EV93 gives monoclinic InVO₄ [C2/m, No. 12] a calculated widest DOS gap near the Fermi level EF of 3.116 eV and a calculated energy gap between occupied and unoccupied states of 3.116 eV.
DFT-r2SCAN predicts that Y₂Au₂Sn(100) [P4₂/mnm, No. 136] (film 11.7 angstroms in thickness) has a WF of 3.44 eV.
HSEsol gives CaLaNi₄Ge₂ [P6̄m2, No. 187] a DOS near EF (about ±0.2 eV) of 0.473 states/eV per atom.
DFT-HSE06 gives the (100) surface of YZn2Ga2 [P4/nmm] (4.1 Å film) (remark: doubtful) a DOS near EF (about ±0.2 eV) of 0.305 states/eV per atom.
DFT-HSE06 predicts that Ga₂Al(001) [P4/mmm, No. 123] (film 18.4 angstroms in thickness) has a DOS near EF (about ±0.2 eV) of 0.296 states/eV per atom.
DFT-HSE06 predicts that Sc₆Ru₅Sn [C2/m, No. 12] has a DOS near EF (about ±0.4 eV) of 0.300 states/eV per atom.
DFT-r2SCAN gives ScZr₃Cu₄(110) [P4/mmm, No. 123] (film 4.5 angstroms in thickness) a DOS near EF (about ±0.2 eV) of 1.067 states/eV per atom.
rMS-RPBEl gives the neutral Si vacancy (3-fold site) in Sc₃Si₅ [P31m, No. 157] (24-atom supercell) a DOS near EF (about ±0.4 eV) of 0.376 states/eV per atom.
DFT-r2SCAN predicts that Sc₃RhGa₃Si₂(101̄0) [P6̄2m, No. 189] (film 17.0 angstroms in thickness) has an average nearest-neighbor distance of 2.590 Å, a film thickness t from the outermost nuclear positions of 15.78 Å and a minimum interatomic distance of 2.507 Å.
HSEsol gives a neutral Al-on-Ga antisite defect in Au₃GaAl₂ [P2₁/m, No. 11] (24-atom supercell) a DOS near EF (about ±0.4 eV) of 0.231 states/eV per atom.
rVV10 predicts that MnSn₂O₂Cl₂ [C2/m, No. 12] (remark: not the ground state) has a mean atomic volume of 20.3 Å^3/atom.
DFT-PBEsol gives MgZn2SSe2 [Cm] a Hill-averaged shear modulus GH of 23.87 GPa, a polycrystalline Young's modulus (Hill) of 63.47 GPa, a Poisson's ratio νH in the Hill approximation of 0.330, an aggregate compressional wave velocity VP of 4.695 km s⁻¹, a S-wave velocity of the polycrystalline material of 2.367 km s⁻¹ and a Debye temperature derived from elastic moduli of 280.2 K.
DFT-HSE06 predicts that LaPtPdIn [P6̄m2, No. 187] (remark: doubtful: it includes the strain energy of another functional's geometry) has a ΔEf of -1.04 eV atom⁻¹.
TPSS predicts that a substitutional Al impurity at the Si site in TiNi₂Si₂ [I4/mmm, No. 139] (x_Al = 25%) has a DOS near EF (about ±0.4 eV) of 0.727 states/eV per atom.
mBEEF gives a (101̄0) slab of Pt (ca. 10 Å thick, outermost platinum exchanged for rhodium) a DOS near EF (about ±0.2 eV) of 1.531 states/eV per atom.
DFT-HSE06 predicts that the (10-11) surface of Ca3Mg4Y2 [P-3m1] (12.9 Å film) has a WF of 3.04 eV.